Gd3GaO (Pm-3m, no. 221) / PBEsol / calculated Eg: 0.00 eV
ZrNiGe (Pnma, no. 62) / r2SCAN / volume: 15.5 Å^3/atom